DFT results

MACE-MPA-0 (machine-learned potential) predicts that 3R delafossite YCuO2 has an elastic stiffness coefficient c44 of 20.70 GPa and an isotropic Poisson ratio (VRH) of 0.357.
r²SCAN gives Pt4Al5Ge in Cmmm a crystallographic density D_x of 10.82 g/cm3, a mean NN distance of 2.588 Å, an a-axis lattice constant of 4.712 Å, a b-axis length of 13.56 Å, a cell parameter along the c axis of 4.744 Å and a mean Pt-site bond distance (CN = 14) of 2.915 Å.